- α-alumina, bismuth on the aluminum site, charge -2: r²SCAN (remark: such values missed their lab check, which had only other elements) initial-state Al 2p binding-energy shift from the perfect crystal (one atom 2.8 Å from the defect's centre) -0.46 eV, initial-state Al 2p binding-energy shift from the perfect crystal (mean over 3 atoms 3.0 Å from the defect's centre, the lower in value of 2 sorts there) -0.70 eV, initial-state Al 2p binding-energy shift from the perfect crystal (mean over 2 atoms 3.0 Å from the defect's centre, the higher in value of 2 sorts there) -0.59 eV, initial-state Al 2p binding-energy shift from the perfect crystal (one atom 3.2 Å from the defect's centre) -1.13 eV
- wurtzite AlN, (Vac_{N} + C_{N}) complex, q = +2: r²SCAN (remark: such values missed their lab check, which had only other elements) initial-state Al 2p binding-energy shift from the perfect crystal (one atom 1.4 Å from the defect's centre) 0.86 eV, initial-state Al 2p binding-energy shift from the perfect crystal (one atom 2.1 Å from the defect's centre) 0.38 eV, initial-state Al 2p binding-energy shift from the perfect crystal (mean over 2 atoms 2.7 Å from the defect's centre) 1.71 eV, initial-state Al 2p binding-energy shift from the perfect crystal (mean over 2 atoms 3.0 Å from the defect's centre) 0.24 eV, initial-state Al 2p binding-energy shift from the perfect crystal (one atom 3.9 Å from the defect's centre) 1.38 eV, initial-state Al 2p binding-energy shift from the perfect crystal (one atom 4.4 Å from the defect's centre) 0.55 eV